Computed values

ordered Sn$_{2.5}$Ge$_{0.5}$N$_4$ (Pm, monoclinic)
functional: SevenNet-l3i5 (machine-learned potential)
remark: doubtful: the cell and its end members may not have kept one structure
energy of mixing from Sn3N4 and Ge3N4 in the P63/m structure: 30.40 meV/atom